DFT results

[r2SCAN meta-GGA] MoRu7 (P-6m2): minimum eigenvalue of the electron-phonon resistivity tensor ρ_e-ph at 300 K = 11.19 μΩ cm
[r2SCANh] Na2HgSiSe4 (I-4): static relative permittivity = 11.4
[HSEsol, of the electrons alone, at long wavelengths] silver sulfide (Ag2S) (Cmcm): double refraction = 0.255, real part of the refractive index = 2.698; vs measured: Ag2S (P21/c): refractive index 3.55 (at 589 nm)
[r2SCAN meta-GGA] ordered Hf0.5Ti0.5N (R-3m): intermediate-to-maximum principal plasma frequency ratio = 1, solar absorptance of a flat surface = 21 %, visible light transmittance of a film 10 nm thick = 62 %, −ε′/ε″ (633 nm) = 3.09, reflectance R at λ = 633 nm = 85 %, reflectance contrast between polarisations at 633 nm = 3 points